When a complex of a silicon monovacancy and magnesium at the silicon position (V_Si–Mg_Si) in 4H-SiC [P63mc] (4H polytype, charge +1, spin 3/2, on the quasi-cubic site of Si and the quasi-cubic site of Si, about C1 symmetry, nucleus: C with 3 Si at 1.85 to 1.87 Å and 1 Mg at 2.20 Å, 3.06 Å from the atom with the most spin) is calculated with HSE06 (remark: a state with opposed spins is lower; the ground state is unsure), the isotropic ¹³C hyperfine coupling a is 18.2 MHz, the axial ¹³C hyperfine coupling b (A∥ = a + 2b) is 16.7 MHz, the net spin on the atom (in its Voronoi cell) is 0.544 electrons, the net s spin on the atom (in its PAW sphere) is 0.017 electrons and the net p spin on the atom (in its PAW sphere) is 0.288 electrons. When the gas-phase dissociative ionization e⁻ + GaMeCl2 → GaCl2⁺ + CH3 + 2 e⁻ is calculated with PBE0-D3(BJ)//ωB97X-D3(BJ) (remark: not checked against measurements), the thermochemical threshold energy at 0 K is 11.29 eV. We ran transition-state theory on r²SCAN+rVV10 with RPBE's prefactor on a fluorine adatom on cobalt (0001) (remark: this method missed its lab check on barriers) and found that its rate per path of hopping in the easiest direction (25 °C) is 5e+07 s⁻¹, its rate per path of hopping in the easiest direction (100 °C) is 4.8e+08 s⁻¹, its rate per path of hopping in the easiest direction (250 °C) is 6.4e+09 s⁻¹ and its rate per path of hopping in the easiest direction (400 °C) is 2.7e+10 s⁻¹. We ran PBEsol on the bcc Mo Σ19 (116)[1-10] symmetric tilt grain boundary containing N (area per solute atom of 0.61 nm²) (remark: only its sign in r2SCAN was checked against measurements) and found that its Rice-Wang change in the work of separation per solute atom (negative if embrittling) (solute at its most stable site on either fracture surface) is -0.76 eV. We ran optB88-vdW//rev-vdW-DF2 on the reaction Rh(cod)Cp(g) + 69/2 O3(g) → Rh(s) + 13 CO2(g) + 69/2 O2(g) + 17/2 H2O(g) (cod: 1,5-cyclooctadiene) (remark: this method missed its lab check, putting depositions too far uphill) and found that its electronic reaction energy is -118.93 eV, its reaction free energy with each gas at 1 bar (200 °C) is -132.75 eV, its reaction free energy with each gas at 1 bar (300 °C) is -135.75 eV and its reaction free energy with each gas at 1 bar (400 °C) is -138.69 eV. When orthorhombic Re3Ge7 [Cmcm] (relaxed using the r2SCAN functional, a the shortest axis and c the longest) is calculated with LAK + Boltzmann transport with a constant relaxation time (remark: the same calculation in r2SCAN missed its lab check on Hall coefficients for a constant mean free path; so anisotropic that a polycrystal's value can lie far from the mean), the ordinary weak-field Hall coefficient at 295 K (negative if electron-like) (field along a) is -62.6 ×10⁻¹⁰ m³/C, the ordinary weak-field Hall coefficient at 295 K (negative if electron-like) (field along b) is -13.0 ×10⁻¹⁰ m³/C, the ordinary weak-field Hall coefficient at 295 K (negative if electron-like) (field along c) is -5.95 ×10⁻¹⁰ m³/C and the ordinary weak-field Hall coefficient at 295 K (negative if electron-like) (averaged over directions) is -27.2 ×10⁻¹⁰ m³/C. We ran LC-ωPBE-D3(BJ)/SMD//B3LYP-D4 with no outer waters on the aqueous conversion of [InF(OH)(H2O)4]⁺ (octahedral, singlet) to [InF(OH)(H2O)3]⁺ (trigonal bipyramidal, singlet) (balanced by liquid water) (remark: not checked against measurements) and found that its standard Gibbs energy change at 25 °C is 10.3 kJ/mol. When the band of the Si-O stretch of OH bonded to Ru and Si (mixed with the motion of the slab's own bonds; bend of CH bonded to two C and Ru; one mode per cell) at the reacting site after the step O-H* + Ru(EtCp)(dmpd) → O-Ru(EtCp)* + Hdmpd (dmpd = 2,4-dimethylpentadienyl) on α-cristobalite SiO2(101) with 4.9 single silanols per nm² (1.6 nm² cell) is calculated with r²SCAN+rVV10 (remark: the product may have lower forms), the mean length of the stretching bonds is 1.660 Å, the Cartesian force constant between the bond's two atoms (along the bond) is 21.0 eV/Å² and the share of the named motion in the band is 50 %. We ran scalar-relativistic ωB97M-V on a neutral Li atom interacting with a neutral Mg atom in vacuum (lowest electronic state found, unrestricted calculation) (remark: unlike r2SCAN's) and found that its net number of unpaired spins (0.07 Å apart) is 1, its net number of unpaired spins (0.1 Å apart) is 1, its net number of unpaired spins (0.125 Å apart) is 1 and its net number of unpaired spins (0.15 Å apart) is 1. We ran r²SCAN+rVV10 on the reaction Hf-O + H2O → Hf-OH + H-O of one molecule with one Hf-O bond in a-HfAl2O5 (one typical site: 2.23 Å bond, attacked Hf with 5 O neighbors, leaving O with 1 Al and 2 Hf neighbors, angles to the bond 100° and 140°) (remark: this method missed its lab check on reaction energies; a learned potential made the glass; other bonds change too; the search is unsure in glasses with a metal; the molecule falls apart with no barrier) and found that its free energy of reaction (each gas at 1 bar, 25 °C) is 0.75 eV, its free energy of reaction (each gas at 1 bar, 400 °C) is 1.43 eV and its free energy of reaction (each gas at 1 bar, 900 °C) is 2.30 eV. When the band of the symmetric C-H stretch of CH3 bonded to C (mixed with the symmetric C-H stretch of CH2 bonded to two C; one mode per cell) at the reacting site after the step N-H* + Si(nPr)Cl3 → N-Si(nPr)Cl2* + HCl on β-Si3N4(0001) with surface densities of 6.0 nm⁻² for NH2 and 6.0 nm⁻² for NH (1.5 nm² per periodic cell) is calculated with PBEsol (remark: such values missed their lab check in r2SCAN+rVV10; the product may have lower forms), the harmonic wavenumber is 2944 cm-1. When monoclinic (P21/c) ZrO2 with Gd on 3.12% of the cation sites and F on 1.56% of the anion sites (stress-free, one quasi-random Zr31GdO63F cell) is calculated with r²SCAN+rVV10, the effective coordination number of Gd is 6.9, the mean bond length of Gd is 2.273 Å, the effective coordination number of Zr is 6.7, the mean bond length of Zr is 2.143 Å, the effective coordination number of O is 3.4 and the mean bond length of O is 2.146 Å. We ran ωB97M-V//r²SCAN+rVV10 on the reaction Al* + 3 F* + 2 NH3(g) → Al vacancy + AlF3(NH3)2(g) at a top Al atom (originally bonded to 5 F) on alpha-AlF3 (01-12), 5-fold coordinated site (1.92 nm² slab cell) (remark: not checked against measurements) and found that its overall reaction energy per atom removed is 2.75 eV. We ran HSE06 on zirconium at the lanthanum position (Zr_La) in A-La2O3 (spin magnetic moments of 1 and 0 μB in charge states 0 and -1, respectively) and found that its mass-weighted displacement ΔQ between the charge states (0/-1) is 2.59 amu^½ Å and its largest displacement of an atom between the charge states (0/-1) is 0.10 Å. We ran LDA on monoclinic (P21/c) Hf0.5Zr0.5O2 with Gd on 3.12% of cation sites and F on 1.56% of anion sites (fully relaxed, single Zr16Hf15GdO63F SQS) (remark: not checked against measurements) and found that its energy relative to the polar Pca21 phase is -39.9 meV per formula unit. We ran scalar-relativistic r²SCAN on an isolated pair of neutral Y and Cd atoms (lowest electronic state found) and found that its energy of the next electron configuration found above the lowest (0.7 Å apart) is 0.58 eV, its energy of the next electron configuration found above the lowest (0.8 Å apart) is 0.11 eV, its energy of the next electron configuration found above the lowest (0.9 Å apart) is 0.14 eV, its energy of the next electron configuration found above the lowest (1 Å apart) is 0.24 eV, its energy of the next electron configuration found above the lowest (1.1 Å apart) is 0.25 eV and its energy of the next electron configuration found above the lowest (1.2 Å apart) is 0.25 eV. When the Ti-terminated C49 TiSi2(010) / 8 O atoms per nm² / Si2-terminated C49 TiSi2(010) junction (bottom-up layer sequence, 0° between close-packed rows) is calculated with r2SCAN (remark: this method missed its lab check; an idealized interface; the parted faces rebuild; a lower structure may exist), the work of separation (at the weakest cut) is 1.38 J/m². We ran HISS on Te on O's site in monoclinic HfO2 [P21/c] (on the O site with 4 Hf neighbours at a mean 2.20 Å, net spin 0 μB at charge +6 and 1 μB at charge +5) (remark: it has rearranged away from the named sites; one charge is never the lowest (negative U); an unsure charge correction; this method missed its lab check) and found that its transition level above valence band (+6/+5) is 1.72 eV and its transition level below conduction band (+6/+5) is 4.85 eV. When ZrO2:(Ga,Nb) in the polar Pca2₁ phase, on 3.12% and 3.12% of cation sites respectively (no applied stress, one quasirandom Zr30GaNbO64 supercell, lowest-energy route found for polarity inversion of 32 f.u., path unconstrained) is calculated with LDA (remark: not checked against measurements), the switching barrier is 18.5 meV per formula unit. We ran ωB97M(2)//PBE0-D3(BJ) on the gas-phase reaction V(OtBu)4 + H2O → V(OH)(OtBu)3 + tBuOH (remark: not checked against measurements) and found that its reaction enthalpy at 298 K is 26.2 kJ/mol. When an isolated [010] wire in vacuum, 0.85 nm in diameter, of orthorhombic TiSi [Pnma] (14 atoms per unit cell, composition Ti7Si7) is calculated with r2SCAN (remark: magnetic here, unlike the bulk, perhaps spuriously), the mean change in bond length on relaxing from the ideal cut is 0.0 % and the largest distance between nuclei across the wire is 7.6 Å. We ran r²SCAN + SOC + Boltzmann transport with a constant relaxation time on hexagonal La7Rh3 [P63mc] (relaxed using the r2SCAN functional) (remark: the same calculation in r2SCAN missed its lab check on Hall coefficients for a constant mean free path) and found that its ordinary weak-field Hall coefficient at 295 K (negative if electron-like) (field along a) is 3.88 ×10⁻¹⁰ m³/C, its ordinary weak-field Hall coefficient at 295 K (negative if electron-like) (field along c) is 2.08 ×10⁻¹⁰ m³/C and its ordinary weak-field Hall coefficient at 295 K (negative if electron-like) (averaged over directions) is 3.28 ×10⁻¹⁰ m³/C. When zinc-blende-type AlN alloyed with Be and Hf at cation fractions of 4.17% and 4.17%, respectively (fully relaxed, single Al44Be2Hf2N48 SQS) is calculated with LDA (remark: not checked against measurements), the lattice constant a is 4.352 Å. We ran r2SCAN on a nitrogen interstitial defect (N_i) in ZB GaAs (defect charge of +1) and found that its Bader charge of As (one atom 3.7 Å from the defect's centre) is -0.65 e, its Bader charge of Ga (one atom 3.8 Å from the defect's centre) is 0.68 e, its Bader charge of Ga (mean over 2 atoms 4.0 Å from the defect's centre) is 0.63 e, its Bader charge of As (one atom 4.0 Å from the defect's centre) is -0.66 e, its Bader charge of As (one atom 4.2 Å from the defect's centre) is -0.66 e and its Bader charge of Ga (one atom 4.5 Å from the defect's centre) is 0.67 e.